compound  space group  method  result
MgMnP2O7  #5  r2SCAN+U  root-mean-square displacement of Mg along one axis at 298 K 0.077 angstrom; root-mean-square displacement of Mn along one axis at 298 K 0.097 angstrom; root-mean-square displacement of P along one axis at 298 K 0.064 angstrom; root-mean-square displacement of O along one axis at 298 K 0.092 angstrom
KSn4(PO4)3  R3c  r2SCAN  root-mean-square displacement of K along one axis at 298 K 0.125 angstrom; root-mean-square displacement of Sn along one axis at 298 K 0.130 angstrom; root-mean-square displacement of P along one axis at 298 K 0.110 angstrom; root-mean-square displacement of O along one axis at 298 K 0.138 angstrom
CdSnAsP  #9  r2SCAN+rVV10  root-mean-square displacement of Cd along one axis at 298 K 0.127 angstrom; root-mean-square displacement of Sn along one axis at 298 K 0.101 angstrom; root-mean-square displacement of As along one axis at 298 K 0.105 angstrom; root-mean-square displacement of P along one axis at 298 K 0.103 angstrom
In2IrO6  #136  r2SCAN  root-mean-square displacement of In along one axis at 298 K 0.070 angstrom; root-mean-square displacement of Ir along one axis at 298 K 0.054 angstrom; root-mean-square displacement of O along one axis at 298 K 0.083 angstrom